Computed values

AuScS2 [R-3m, no. 166] by DD-r2SCANH -> calculated electronic band gap 2.32 eV
MoCu2 [I4/mmm] by vdW-DF-C09 -> calculated electronic band gap 0.00 eV